DFT results

* MgIn2SnAs4 (Aem2): vdW-DF3-opt2 (remark: doubtful: it includes the strain energy of another functional's geometry) energy relative to the ordered I-42m structure 8.231 meV/atom
* AgCd2AlS4 (C2): HSEsol (remark: doubtful: it includes the strain energy of another functional's geometry) energy relative to the ordered I-42m structure 8.604 meV/atom
* MgLi2SiS4 (C2): DFT (r2SCAN) (remark: doubtful: it includes the strain energy of another functional's geometry) energy relative to the ordered I-42m structure -10.54 meV/atom
* CdHg3S4 (Pmm2): hybrid DFT (HSE06) energy relative to the ordered I-42m structure -0.227 meV/atom